Computed values

r2SCAN predicts that ordered NbRhSn0.5Ge0.5 in Pm has a heat of formation of -0.60 eV atom⁻¹. r2SCAN+rVV10 predicts that calcium selenite (CaSeO3) in P2_1/c has a heat of formation of -2.04 eV atom⁻¹. r2SCAN gives Ba2O9Rh3 in I23 a heat of formation of -1.53 eV atom⁻¹. r2SCAN predicts that CaBiTi(PO4)3 in R3c has a heat of formation of -2.56 eV atom⁻¹. r2SCAN gives CCr2Ge2Sc2 in C2/m a heat of formation of -0.51 eV atom⁻¹. r2SCAN+rVV10 predicts that C12H20Cl2CuN4O12 in P-1 has a heat of formation of -0.14 eV atom⁻¹. r2SCAN+rVV10 gives AgBaCuSb2 in P4/nmm a heat of formation of -0.59 eV atom⁻¹. r2SCAN+U gives Li3Ni2O6Pt in C2/m a heat of formation of -1.49 eV atom⁻¹. r2SCAN+rVV10 predicts that Cl5NaRbSc in C2/c has a heat of formation of -2.35 eV atom⁻¹. r2SCAN+rVV10 gives CdFr2S2 in Ibam a heat of formation of -1.17 eV atom⁻¹. r2SCAN predicts that CuRh2Si3Y2 in Amm2 has a heat of formation of -1.02 eV atom⁻¹. r2SCAN predicts that Bi4Pd5 in C2/m has a heat of formation of -0.21 eV atom⁻¹. r2SCAN predicts that FeIr2MnTa2Zn2 in P-4m2 has a heat of formation of -0.34 eV atom⁻¹. r2SCAN predicts that O8RhSrV2 in P-3m1 has a heat of formation of -2.26 eV atom⁻¹. r2SCAN predicts that CeHf2LiN4 in Cmcm has a heat of formation of -1.76 eV atom⁻¹. r2SCAN predicts that AmGa4La3O12 in Pm has a heat of formation of -2.88 eV atom⁻¹. r2SCAN gives ThZn4Ga3 in P4/mmm a heat of formation of -0.32 eV atom⁻¹. r2SCAN predicts that Cr5LiSe8 in Cm has a heat of formation of -0.89 eV atom⁻¹. r2SCAN gives AlV3 in P4/mmm a heat of formation of -0.23 eV atom⁻¹. r2SCAN predicts that YNi2Pt3 in P6/mmm has a heat of formation of -0.64 eV atom⁻¹. r2SCAN gives Al2CoIr2LiTi2 in P-4m2 a heat of formation of -0.84 eV atom⁻¹. r2SCAN predicts that Cu3La3Pd in Imm2 has a heat of formation of -0.33 eV atom⁻¹. r2SCAN gives Sr2CaCu in Cmcm a heat of formation of 0.02 eV atom⁻¹. r2SCAN+rVV10 gives PoCl6F2 in P-1 a heat of formation of -0.90 eV atom⁻¹.